First-principles data

When the Si-vacancy pair (Si$_\text{Al}$–V$_\text{O}$) in sapphire (alumina) (0 charge state, S = 1/2, symmetry close to C1) is calculated with PBEsol on HSE06 geometries (remark: this charge is never the stable one), the net spin on all the Al atoms is 0.40 electrons, the net spin on all the O atoms is 0.35 electrons and the net spin on all the Si atoms is 0.26 electrons.